Relaxed structures from a DFT study of these cases:
- a Si dangling bond (backed by two Si and one O) with added H near the interface of Hf0.5Zr0.5O2/SiO2 on Si(001)
- a Si dangling bond (backed by two Si and one O) near the interface of Hf0.5Zr0.5O2/SiO2 on Si(001)

They can include metastable forms and reference structures, such as a clean host or a free molecule. Learned potentials proposed many of the starting structures, and made any amorphous part.

A periodic cell (H5Hf17O130Si122Zr16, net moment 1 μB), relaxed in r2SCAN:
290
Lattice="10.8885 0 0 0 10.8885 0 1.0861 -0.355 38.0228" pbc="T T T"
O 2.881 2.754 0.129
O 8.34 8.14 0.182
Si 9.478 9.303 0.242
Si 4.057 3.884 0.271
Si 1.622 1.753 0.409
Si 2.035 7.078 0.368
Si 4.139 9.408 0.411
Si 7.551 1.829 0.55
Si 7.23 6.992 0.49
Si 9.225 3.607 0.589
Si 0.273 8.199 1.51
Si 2.863 0.077 1.602
Si 5.718 2.815 1.62
Si 8.508 0.047 1.707
Si 3.056 5.49 1.711
Si 5.664 8.216 1.742
Si 0.136 2.79 1.845
Si 8.348 5.412 1.787
Si 4.332 1.406 2.938
Si 9.818 6.854 2.962
Si 1.557 9.563 2.987
Si 7.059 9.6 3.046
Si 6.959 4.128 3.144
Si 1.592 4.185 3.062
Si 4.368 6.826 3.127
Si 9.812 1.32 3.183
Si 2.995 2.766 4.334
Si 5.655 0.055 4.379
Si 8.373 2.723 4.432
Si 0.245 5.553 4.399
Si 2.934 8.217 4.381
Si 8.432 8.194 4.365
Si 0.278 -0.027 4.487
Si 5.678 5.486 4.528
Si 1.695 1.384 5.72
Si 9.749 4.172 5.706
Si 7.002 1.389 5.788
Si 4.282 4.102 5.8
Si 1.593 6.873 5.783
Si 7.084 6.853 5.807
Si 9.763 9.519 5.801
Si 4.305 9.565 5.766
Si 0.506 3.013 6.846
Si 8.326 -0.04 7.113
Si 5.65 2.742 7.146
Si 2.959 5.515 7.134
Si 5.671 8.197 7.138
Si 2.961 0.031 7.168
Si 8.41 5.456 7.172
Si 0.219 8.169 7.17
H 10.447 2.08 7.85
Si 4.323 1.387 8.535
Si 7.009 4.087 8.511
Si 1.633 4.184 8.508
Si 4.319 6.833 8.511
Si 9.753 6.815 8.548
Si 1.572 9.54 8.51
Si 7.013 9.532 8.525
Si 9.488 1.14 8.742
Si 11.06 -0.085 9.921
Si 5.685 0.025 9.89
Si 8.278 2.711 9.944
Si 2.956 2.781 9.852
Si 5.653 5.446 9.88
Si 11.096 5.441 9.898
Si 2.949 8.185 9.872
Si 8.369 8.169 9.899
Si 1.554 1.385 11.1
Si 9.685 4.079 11.223
Si 1.579 6.819 11.241
Si 4.344 9.538 11.222
Si 4.314 4.101 11.297
Si 6.99 6.81 11.251
Si 9.698 9.494 11.332
Si 6.978 1.352 11.355
Si 2.956 0.084 12.434
Si 11.053 2.65 12.468
Si 2.959 5.511 12.626
Si 8.336 5.453 12.609
Si 11.106 8.143 12.639
Si 8.316 -0.047 12.731
Si 5.642 2.726 12.722
Si 5.674 8.18 12.655
Si 1.526 4.037 13.739
Si 1.661 9.604 13.784
Si 4.253 1.299 13.985
Si 9.771 1.314 13.962
Si 9.725 6.791 13.985
Si 7.006 4.117 14.072
Si 4.247 6.915 14.071
Si 6.992 9.476 14.189
Si 2.604 2.509 15.106
Si 10.936 5.165 15.116
Si 0.544 0.179 15.205
Si 8.723 2.957 15.23
Si 5.838 5.767 15.346
Si 3.272 8.765 15.256
Si 5.086 10.39 15.283
Si 8.229 7.841 15.495
O 1.53 1.402 15.658
O 9.853 4.057 15.725
O 7.043 6.769 15.813
H 0.849 5.794 16.19
O 3.05 3.329 16.437
O 8.166 2.186 16.56
O 11.192 10.238 16.604
H 5.362 -0.068 16.684
O 5.081 5.417 16.748
O 2.482 8.639 16.721
O 8.904 8.112 16.976
Si 1.28 9.352 17.573
O 6.472 3.584 17.915
Si 7.845 2.736 18.049
Si 2.58 3.381 17.985
O 10.012 5.917 17.992
O 1.055 3.975 18.093
Si 5.294 4.666 18.154
Si 9.775 7.508 18.216
O 11.219 8.238 18.261
O 9.215 3.481 18.543
O 2.666 1.896 18.595
O 3.813 4.211 18.67
Si 10.493 4.507 18.656
O 1.967 10.254 18.729
O 7.415 1.536 19.016
O 5.916 5.602 19.321
Si 2.063 0.758 19.555
O 8.988 7.741 19.643
O 11.449 1.267 19.922
O 6.638 10.101 20.008
O 10.739 4.784 20.222
Si 7.514 0.567 20.29
O 9.111 0.268 20.449
Si 6.374 5.23 20.832
O 2.933 0.593 20.903
Si 10.371 1.036 21.079
O 7.83 4.59 21.092
Si 9.204 8.022 21.232
Hf 5.993 8.829 21.347
O 5.298 4.177 21.475
O 6.364 6.703 21.532
O 10.4 8.975 21.545
O 7.078 1.227 21.689
O 3.27 5.768 21.708
Zr 9.731 4.49 21.836
O 10.023 2.427 21.908
O 4.139 8.254 21.934
O 9.348 6.63 22.109
O 7.869 8.617 22.057
O 2.866 3.153 22.2
Si 3.904 4.375 22.237
O 1.546 7.681 22.195
O 11.005 0.291 22.376
Si 3.019 7.19 22.419
O 5.391 10.303 22.614
Hf 3.159 1.054 22.813
Zr 0.68 9.235 23.145
O 11.312 4.808 23.175
O 2.569 9.981 23.314
Zr 7.596 6.664 23.372
Hf 6.584 0.87 23.581
O 4.904 1.966 23.619
O 1.596 1.823 23.765
O 3.848 4.603 23.896
O 6.468 5.034 23.854
Hf 10.434 1.557 23.984
O 8.415 1.986 24.038
O 8.867 4.888 23.967
O 3.343 7.206 24.092
O 5.878 7.634 24.092
Hf 1.854 3.833 24.212
Zr 4.43 9.213 24.169
O 11.48 7.841 24.722
Zr 10.44 6.03 24.787
O 8.737 7.478 24.841
O 10.625 10.643 24.796
O 6.254 10.162 24.927
Hf 5.04 5.943 25.027
O 3.718 0.337 25.107
Zr 7.521 3.632 25.064
O 10.995 3.089 25.299
O 1.403 5.48 25.51
O 6.585 1.69 25.589
Zr 4.545 2.224 25.789
O 2.702 3.024 25.953
O 5.593 4.042 25.972
Hf 2.153 7.324 26.067
O 3.712 8.769 26.089
O 6.715 6.282 26.36
O 3.775 6.05 26.566
O 8.626 9.756 26.59
O 9.791 5.999 26.666
Zr 6.823 -0.246 26.814
Hf 8.306 7.592 26.844
Hf 10.53 10.447 26.842
O 1.46 0.792 26.918
O 1.268 9.127 26.93
O 8.002 3.754 26.97
Zr 3.025 10.478 26.968
O 9.935 1.477 27.111
Hf 0.925 2.731 27.204
O 4.719 0.88 27.404
O 6.518 8.793 27.623
Zr 6.498 4.93 27.943
O 1.887 6.872 28.105
O 9.958 7.927 28.111
O 7.292 1.137 28.247
O 10.395 3.928 28.266
O 2.243 3.761 28.392
Hf 8.882 2.512 28.46
O 4.903 3.645 28.48
Zr 3.353 5.472 28.558
O 8.023 6.18 28.61
Hf 9.956 5.866 28.829
O 5.212 6.4 28.922
O 10.607 10.34 28.936
O 2.773 9.704 28.952
Zr 11.711 8.518 29.057
Zr 5.613 1.881 29.27
O 0.907 1.869 29.429
O 7.294 3.473 29.473
Hf 5.777 8.327 29.462
O 5.414 10.464 29.716
O 3.73 1.496 29.959
O 11.073 6.931 30.204
Hf 2.351 2.953 30.282
O 9.252 1.884 30.354
O 2.912 5.088 30.454
O 7.384 8.198 30.457
Hf 3.611 10.357 30.593
Zr 10.884 0.492 30.671
O 9.544 4.684 30.804
O 4.416 8.467 30.971
O 0.909 9.366 30.979
O 5.835 2.522 31.324
Zr 7.915 3.258 31.489
O 1.973 0.868 31.684
O 1.041 3.685 31.721
Si 10.572 4.513 32.029
Si 7.712 8.418 32.023
O 3.487 3.359 32.163
O 7.078 4.97 32.153
Hf 11.166 7.866 32.225
O 2.398 7.216 32.337
O 9.174 7.864 32.291
O 9.879 0.123 32.391
O 7.464 9.97 32.38
Si 4.831 2.601 32.605
Zr 2.512 5.179 32.559
O 7.787 1.718 32.725
O 11.221 5.818 32.712
O 3.219 9.843 32.772
O 6.505 7.617 32.857
Si 8.397 0.258 33.017
O 4.283 1.114 32.99
Hf 4.063 7.96 33.034
Si 2.764 0.482 33.075
O 9.758 3.605 33.141
O 4.737 5.959 33.05
Si 6.384 5.964 33.189
O 5.448 3.332 33.927
O 11.21 8.731 34.008
O 1.942 0.787 34.397
O 2.429 5.231 34.522
O 8.238 0.072 34.637
O 7.2 5.849 34.596
Si 9.989 3.452 34.8
O 3.413 7.649 34.896
O 11.516 2.893 35.137
O 8.796 2.521 35.328
O 9.269 7.484 35.319
O 3.492 2.567 35.406
O 9.65 4.925 35.361
Si 10.76 8.167 35.442
Si 1.966 1.97 35.518
Si 5.119 2.825 35.458
Si 2.446 6.493 35.535
Si 7.813 1.261 35.646
O 6.203 1.599 35.622
Si 8.501 6.076 35.556
O 11.828 7.017 35.836
O 5.448 3.848 36.687
O 10.804 9.27 36.665
O 1.883 1.292 36.989
O 2.89 5.923 36.992
O 8.183 0.804 37.141
O 7.888 6.017 37.06
H 5.881 9.627 37.228
H 10.806 3.683 37.288
O 4.15 7.914 37.948

A periodic cell (H5Hf17O130Si122Zr16, charge +1), relaxed in r2SCAN:
290
Lattice="10.8885 0 0 0 10.8885 0 1.0861 -0.355 38.0228" pbc="T T T"
O 2.872 2.727 0.162
O 8.32 8.125 0.216
Si 9.473 9.27 0.244
Si 4.047 3.859 0.269
Si 1.604 1.732 0.398
Si 2.021 7.036 0.351
Si 4.123 9.381 0.394
Si 7.54 1.804 0.539
Si 7.213 6.969 0.486
Si 9.206 3.591 0.584
Si 0.252 8.126 1.508
Si 2.844 0.049 1.586
Si 5.71 2.793 1.621
Si 8.504 0.028 1.702
Si 3.046 5.464 1.712
Si 5.646 8.195 1.734
Si 0.117 2.768 1.838
Si 8.325 5.385 1.791
Si 4.321 1.367 2.925
Si 1.555 9.496 2.95
Si 9.801 6.794 2.99
Si 7.053 9.576 3.032
Si 1.567 4.162 3.055
Si 4.358 6.803 3.121
Si 9.798 1.311 3.184
Si 6.944 4.104 3.154
Si 3.007 2.769 4.309
Si 5.649 0.028 4.373
Si 8.354 2.702 4.447
Si 0.235 5.499 4.442
Si 2.926 8.185 4.379
Si 8.415 8.17 4.362
Si 0.245 10.774 4.428
Si 5.66 5.471 4.53
Si 1.846 1.153 5.553
Si 6.98 1.37 5.787
Si 4.268 4.091 5.812
Si 9.679 4.162 5.767
Si 1.575 6.861 5.787
Si 7.052 6.86 5.805
Si 4.313 9.531 5.755
Si 9.738 9.495 5.808
H 0.872 2.097 6.381
Si 8.355 0.003 7.115
Si 2.918 5.492 7.135
Si 3.003 -0.017 7.198
Si 5.646 2.742 7.15
Si 8.362 5.497 7.191
Si 0.207 8.163 7.176
Si 5.668 8.199 7.152
Si 10.877 2.965 7.38
Si 4.321 1.408 8.544
Si 6.987 4.104 8.522
Si 4.293 6.825 8.512
Si 1.557 9.537 8.518
Si 7.025 9.562 8.525
Si 9.655 1.345 8.552
Si 1.593 4.188 8.568
Si 9.738 6.833 8.564
Si 5.689 0.043 9.894
Si 11.061 -0.007 9.868
Si 8.313 2.736 9.909
Si 2.955 2.793 9.877
Si 5.64 5.465 9.892
Si 11.081 5.488 9.943
Si 2.947 8.198 9.88
Si 8.361 8.198 9.909
Si 1.557 1.397 11.114
Si 9.676 4.101 11.24
Si 4.35 9.552 11.224
Si 7.004 1.374 11.335
Si 4.314 4.125 11.31
Si 6.985 6.832 11.256
Si 1.584 6.856 11.263
Si 9.698 9.554 11.303
Si 2.966 0.099 12.436
Si 11.054 2.671 12.475
Si 2.959 5.536 12.641
Si 8.329 5.478 12.619
Si 11.102 8.2 12.624
Si 8.321 -0.02 12.734
Si 5.664 2.75 12.706
Si 5.676 8.2 12.662
Si 1.524 4.061 13.746
Si 1.665 9.631 13.787
Si 4.269 1.325 13.973
Si 9.776 1.34 13.969
Si 9.727 6.834 13.97
Si 7.003 4.138 14.079
Si 4.249 6.94 14.08
Si 6.994 9.498 14.191
Si 2.617 2.537 15.106
Si 10.936 5.204 15.113
Si 0.55 0.202 15.21
Si 8.722 2.982 15.237
Si 3.272 8.789 15.262
Si 5.089 10.417 15.283
Si 5.836 5.788 15.356
Si 8.235 7.866 15.498
O 1.55 1.419 15.641
O 9.842 4.101 15.704
O 7.052 6.785 15.793
H 0.85 5.835 16.181
O 3.059 3.353 16.433
O 8.177 2.201 16.559
O 11.198 10.259 16.6
H 5.371 -0.034 16.68
O 2.48 8.658 16.717
O 5.078 5.452 16.753
O 8.911 8.129 16.971
Si 1.282 9.374 17.581
O 6.48 3.612 17.878
Si 2.584 3.4 17.987
O 10.021 5.935 17.981
Si 7.847 2.757 18.051
O 1.059 3.999 18.078
Si 5.301 4.685 18.156
Si 9.778 7.523 18.221
O 11.219 8.257 18.255
O 9.221 3.502 18.529
O 2.666 1.913 18.584
O 3.82 4.227 18.665
Si 10.499 4.527 18.658
O 1.976 10.275 18.723
O 7.401 1.569 19.02
O 5.929 5.613 19.319
Si 2.071 0.779 19.559
O 8.985 7.753 19.638
O 11.456 1.285 19.919
O 6.64 10.118 19.999
O 10.746 4.802 20.219
Si 7.514 0.584 20.287
O 9.115 0.291 20.422
Si 6.383 5.243 20.835
O 2.945 0.609 20.898
Si 10.372 1.05 21.072
O 7.837 4.598 21.082
Si 9.205 8.036 21.231
Hf 5.997 8.846 21.345
O 5.303 4.189 21.47
O 6.373 6.718 21.528
O 10.407 8.985 21.528
O 7.088 1.235 21.691
O 3.275 5.777 21.701
Zr 9.736 4.502 21.839
O 10.024 2.442 21.9
O 4.146 8.262 21.929
O 9.348 6.643 22.103
O 7.874 8.636 22.055
O 2.873 3.161 22.196
Si 3.909 4.385 22.233
O 1.551 7.691 22.186
O 10.997 0.299 22.368
Si 3.023 7.199 22.413
O 5.389 10.318 22.611
Hf 3.168 1.063 22.814
Zr 0.684 9.242 23.137
O 11.318 4.819 23.171
O 2.57 9.992 23.307
Zr 7.599 6.677 23.373
Hf 6.588 0.878 23.584
O 4.909 1.977 23.622
O 1.597 1.83 23.756
O 6.474 5.044 23.849
O 3.852 4.614 23.891
Hf 10.437 1.564 23.978
O 8.418 1.995 24.035
O 8.872 4.896 23.959
O 3.345 7.215 24.086
O 5.881 7.643 24.09
Hf 1.86 3.84 24.206
Zr 4.431 9.221 24.166
O 11.485 7.846 24.714
Zr 10.444 6.036 24.786
O 8.743 7.484 24.841
O 10.629 10.649 24.79
O 6.257 10.167 24.923
Hf 5.044 5.951 25.022
O 3.72 0.343 25.104
Zr 7.525 3.639 25.061
O 10.997 3.097 25.293
O 1.407 5.485 25.508
O 6.59 1.695 25.591
Zr 4.55 2.231 25.793
O 2.705 3.028 25.947
O 5.596 4.049 25.965
Hf 2.155 7.329 26.06
O 3.714 8.774 26.085
O 6.719 6.283 26.357
O 3.778 6.055 26.563
O 8.631 9.756 26.589
O 9.793 5.999 26.665
Zr 6.826 -0.248 26.811
Hf 8.309 7.593 26.843
Hf 10.533 10.451 26.834
O 1.463 0.797 26.916
O 1.268 9.128 26.927
O 8.004 3.754 26.969
Zr 3.027 10.482 26.964
O 9.938 1.481 27.105
Hf 0.924 2.735 27.193
O 4.722 0.877 27.404
O 6.524 8.79 27.622
Zr 6.498 4.929 27.938
O 1.885 6.871 28.101
O 9.958 7.923 28.115
O 7.295 1.133 28.246
O 10.396 3.926 28.267
O 2.243 3.757 28.388
Hf 8.882 2.511 28.456
O 4.904 3.635 28.467
Zr 3.35 5.471 28.546
O 8.023 6.176 28.61
Hf 9.955 5.864 28.825
O 5.209 6.394 28.919
O 2.773 9.7 28.948
O 10.608 10.339 28.931
Zr 11.711 8.516 29.051
Zr 5.613 1.876 29.262
O 0.905 1.866 29.432
O 7.291 3.467 29.472
Hf 5.78 8.32 29.457
O 5.413 10.454 29.712
O 3.732 1.49 29.96
O 11.071 6.929 30.208
Hf 2.352 2.947 30.274
O 9.248 1.879 30.355
O 2.914 5.085 30.449
O 7.384 8.189 30.459
Hf 3.612 10.35 30.587
Zr 10.882 0.488 30.664
O 9.539 4.676 30.808
O 4.419 8.459 30.972
O 0.908 9.362 30.977
O 5.837 2.511 31.326
Zr 7.914 3.248 31.481
O 1.975 0.86 31.685
O 1.043 3.683 31.717
Si 10.573 4.506 32.027
Si 7.709 8.414 32.022
O 3.488 3.354 32.159
O 7.081 4.96 32.16
Hf 11.161 7.86 32.214
O 2.395 7.213 32.337
O 9.171 7.864 32.303
O 9.879 0.114 32.39
O 7.457 9.967 32.379
Zr 2.51 5.175 32.54
Si 4.829 2.595 32.601
O 7.79 1.716 32.739
O 11.218 5.812 32.712
O 3.224 9.837 32.777
O 6.504 7.611 32.86
Si 8.397 0.251 33.01
O 4.28 1.115 33.006
O 4.736 5.952 33.047
Hf 4.063 7.954 33.025
Si 2.765 0.474 33.072
O 9.765 3.594 33.145
Si 6.382 5.958 33.184
O 5.441 3.327 33.931
O 11.217 8.71 34.015
O 1.939 0.777 34.397
O 2.426 5.207 34.512
O 8.241 0.058 34.636
O 7.195 5.843 34.6
Si 9.988 3.439 34.796
O 3.418 7.63 34.9
O 11.512 2.884 35.155
O 8.801 2.508 35.345
O 9.272 7.467 35.343
O 3.489 2.552 35.43
O 9.646 4.909 35.37
Si 10.769 8.141 35.441
Si 1.961 1.959 35.511
Si 5.115 2.811 35.451
Si 2.45 6.469 35.519
Si 7.812 1.248 35.634
O 6.202 1.589 35.626
Si 8.498 6.059 35.551
O 11.838 6.996 35.855
O 5.44 3.825 36.698
O 10.809 9.239 36.68
O 1.87 1.277 36.989
O 2.896 5.883 36.98
O 8.167 0.784 37.139
O 7.883 5.992 37.062
H 5.863 9.595 37.211
H 10.8 3.678 37.294
O 4.122 7.891 37.961

A periodic cell (H5Hf17O130Si122Zr16, charge +1), relaxed in r2SCAN:
290
Lattice="10.8885 0 0 0 10.8885 0 1.0861 -0.355 38.0228" pbc="T T T"
O 2.851 2.749 0.154
O 8.316 8.138 0.209
Si 9.463 9.289 0.243
Si 4.032 3.875 0.269
Si 1.587 1.75 0.399
Si 2.01 7.063 0.361
Si 4.11 9.407 0.401
Si 7.514 1.818 0.55
Si 7.204 6.986 0.481
Si 9.187 3.6 0.586
Si 0.247 8.168 1.522
Si 2.824 0.07 1.591
Si 5.677 2.803 1.635
Si 8.489 0.042 1.699
Si 3.035 5.482 1.711
Si 5.636 8.211 1.73
Si 0.102 2.785 1.841
Si 8.314 5.404 1.783
Si 4.266 1.397 2.948
Si 9.79 6.818 2.978
Si 1.537 9.546 2.982
Si 7.04 9.592 3.028
Si 6.929 4.125 3.142
Si 1.565 4.176 3.057
Si 4.347 6.822 3.12
Si 9.787 1.315 3.179
Si 5.612 0.038 4.35
Si 8.351 2.727 4.421
Si 2.936 2.757 4.361
Si 0.225 5.521 4.42
Si 2.916 8.207 4.378
Si 8.409 8.184 4.355
Si 0.262 -0.035 4.473
Si 5.652 5.486 4.525
Si 6.944 1.396 5.735
Si 9.73 4.131 5.746
Si 1.619 1.376 5.771
Si 4.25 4.103 5.792
Si 1.571 6.87 5.779
Si 7.065 6.857 5.796
Si 9.745 9.519 5.781
Si 4.291 9.558 5.757
Si 8.299 -0.004 7.045
Si 0.261 2.792 7.084
Si 5.632 2.753 7.133
Si 2.917 5.495 7.131
Si 5.673 8.206 7.137
Si 2.968 0.039 7.161
Si 8.399 5.472 7.16
Si 11.088 8.174 7.168
Si 9.518 1.586 8.258
Si 4.332 1.391 8.529
Si 1.58 4.142 8.508
Si 6.993 4.113 8.493
Si 4.323 6.806 8.496
Si 9.755 6.813 8.546
Si 1.644 9.48 8.491
Si 7.033 9.561 8.519
H 10.272 0.444 9.066
Si 2.984 2.803 9.839
Si 5.7 0.034 9.883
Si 8.316 2.758 9.892
Si 5.662 5.457 9.881
Si 11.11 5.456 9.901
Si 2.998 8.153 9.883
Si 8.38 8.179 9.886
Si 0.403 10.656 10.077
Si 1.613 1.433 11.136
Si 9.703 4.101 11.222
Si 1.607 6.813 11.243
Si 7.003 6.824 11.249
Si 4.372 9.54 11.221
Si 7.035 1.349 11.311
Si 4.34 4.109 11.299
Si 9.7 9.472 11.357
Si 2.995 0.084 12.449
Si 11.056 2.664 12.476
Si 2.984 5.511 12.635
Si 8.349 5.463 12.61
Si 11.141 8.135 12.646
Si 8.342 -0.035 12.738
Si 5.699 2.729 12.691
Si 5.694 8.188 12.661
Si 1.545 4.041 13.743
Si 1.686 9.605 13.786
Si 4.306 1.314 13.978
Si 9.796 1.321 13.972
Si 9.745 6.793 13.986
Si 7.027 4.123 14.072
Si 4.267 6.924 14.076
Si 7.014 9.479 14.192
Si 2.64 2.518 15.103
Si 10.959 5.17 15.125
Si 0.571 0.177 15.207
Si 8.737 2.961 15.24
Si 3.295 8.773 15.267
Si 5.114 10.4 15.289
Si 5.851 5.77 15.352
Si 8.254 7.847 15.501
O 1.583 1.386 15.627
O 9.87 4.064 15.713
O 7.067 6.768 15.79
H 0.875 5.805 16.19
O 3.062 3.338 16.433
O 8.182 2.182 16.558
O 11.214 10.241 16.598
H 5.398 -0.052 16.685
O 5.089 5.435 16.746
O 2.499 8.647 16.719
O 8.926 8.117 16.971
Si 1.297 9.358 17.584
O 6.487 3.598 17.871
Si 2.589 3.386 17.988
O 10.028 5.92 17.976
Si 7.852 2.743 18.051
O 1.065 3.984 18.08
Si 5.309 4.672 18.154
Si 9.791 7.508 18.222
O 11.236 8.238 18.251
O 9.226 3.488 18.526
O 2.671 1.898 18.583
O 3.827 4.214 18.66
Si 10.504 4.513 18.661
O 1.985 10.263 18.726
O 7.402 1.555 19.018
O 5.936 5.6 19.315
Si 2.075 0.768 19.564
O 8.998 7.744 19.636
O 0.57 1.271 19.919
O 6.641 10.109 20
O 10.748 4.793 20.22
Si 7.516 0.574 20.29
O 9.117 0.284 20.423
Si 6.385 5.237 20.836
O 2.948 0.603 20.902
Si 10.373 1.044 21.073
O 7.839 4.592 21.082
Si 9.21 8.03 21.23
Hf 5.996 8.842 21.351
O 5.303 4.186 21.469
O 6.374 6.713 21.523
O 10.411 8.982 21.527
O 7.089 1.229 21.691
O 3.275 5.774 21.702
Zr 9.737 4.497 21.844
O 10.026 2.437 21.897
O 4.144 8.26 21.923
O 9.351 6.637 22.102
O 7.878 8.63 22.052
O 2.874 3.157 22.197
Si 3.909 4.382 22.235
O 1.551 7.687 22.188
O 10.997 0.296 22.371
Si 3.024 7.197 22.413
O 5.389 10.315 22.613
Hf 3.168 1.062 22.82
Zr 0.684 9.239 23.14
O 11.318 4.817 23.171
O 2.57 9.988 23.308
Zr 7.601 6.676 23.373
Hf 6.588 0.877 23.586
O 4.91 1.977 23.621
O 1.596 1.829 23.758
O 6.474 5.045 23.849
O 3.852 4.612 23.893
Hf 10.436 1.562 23.982
O 8.418 1.995 24.034
O 8.872 4.895 23.959
O 3.347 7.215 24.086
O 5.882 7.645 24.084
Hf 1.859 3.839 24.21
Zr 4.43 9.222 24.169
O 11.484 7.845 24.716
Zr 10.443 6.035 24.788
O 8.742 7.484 24.841
O 10.628 10.648 24.792
O 6.254 10.169 24.927
Hf 5.043 5.952 25.023
O 3.717 0.346 25.101
Zr 7.523 3.639 25.062
O 10.996 3.097 25.294
O 1.406 5.485 25.509
O 6.59 1.697 25.591
Zr 4.549 2.233 25.794
O 2.703 3.029 25.95
O 5.595 4.051 25.965
Hf 2.155 7.33 26.064
O 3.712 8.777 26.086
O 6.716 6.288 26.356
O 3.778 6.057 26.563
O 8.627 9.759 26.588
O 9.791 6.002 26.666
Zr 6.824 -0.244 26.815
Hf 8.307 7.597 26.845
Hf 10.53 10.453 26.839
O 1.459 0.799 26.916
O 1.266 9.131 26.927
O 8.002 3.758 26.969
Zr 3.023 10.484 26.965
O 9.933 1.483 27.107
Hf 0.921 2.737 27.199
O 4.719 0.88 27.402
O 6.52 8.794 27.624
Zr 6.496 4.934 27.939
O 1.885 6.875 28.102
O 9.957 7.928 28.113
O 7.291 1.138 28.248
O 10.393 3.931 28.267
O 2.24 3.761 28.39
Hf 8.879 2.515 28.458
O 4.901 3.642 28.466
Zr 3.349 5.474 28.551
O 8.021 6.182 28.609
Hf 9.952 5.868 28.828
O 5.208 6.399 28.921
O 2.769 9.707 28.949
O 10.604 10.343 28.933
Zr 11.708 8.521 29.054
Zr 5.609 1.882 29.265
O 0.9 1.871 29.43
O 7.288 3.473 29.472
Hf 5.775 8.327 29.459
O 5.409 10.462 29.713
O 3.727 1.497 29.959
O 11.069 6.934 30.208
Hf 2.345 2.953 30.278
O 9.244 1.885 30.356
O 2.908 5.09 30.451
O 7.38 8.199 30.459
Hf 3.608 10.357 30.588
Zr 10.877 0.494 30.667
O 9.535 4.685 30.806
O 4.412 8.467 30.972
O 0.903 9.368 30.978
O 5.83 2.52 31.325
Zr 7.908 3.257 31.484
O 1.969 0.869 31.683
O 1.035 3.689 31.72
Si 10.566 4.515 32.028
Si 7.704 8.421 32.023
O 3.48 3.36 32.161
O 7.072 4.968 32.156
Hf 11.156 7.867 32.217
O 2.389 7.22 32.339
O 9.166 7.867 32.301
O 9.873 0.123 32.392
O 7.454 9.973 32.383
Zr 2.504 5.182 32.548
Si 4.823 2.603 32.602
O 7.783 1.722 32.736
O 11.213 5.82 32.714
O 3.216 9.845 32.775
O 6.497 7.619 32.858
Si 8.392 0.259 33.014
O 4.275 1.121 33.003
O 4.728 5.96 33.047
Hf 4.056 7.963 33.028
Si 2.758 0.483 33.072
O 9.753 3.604 33.143
Si 6.375 5.965 33.183
O 5.433 3.337 33.93
O 11.207 8.725 34.013
O 1.931 0.787 34.395
O 2.422 5.221 34.519
O 8.233 0.071 34.639
O 7.188 5.851 34.596
Si 9.977 3.451 34.795
O 3.41 7.643 34.901
O 11.502 2.895 35.148
O 8.788 2.521 35.342
O 9.262 7.481 35.336
O 3.479 2.563 35.424
O 9.639 4.922 35.367
Si 10.758 8.156 35.44
Si 1.95 1.971 35.51
Si 5.105 2.822 35.452
Si 8.49 6.073 35.548
Si 2.441 6.484 35.525
Si 7.8 1.261 35.637
O 6.19 1.599 35.623
O 11.825 7.009 35.849
O 5.43 3.837 36.696
O 10.8 9.255 36.677
O 1.856 1.29 36.986
O 2.88 5.908 36.99
O 8.152 0.802 37.143
O 7.872 6.01 37.057
H 5.85 9.623 37.218
H 10.774 3.676 37.289
O 4.114 7.914 37.962
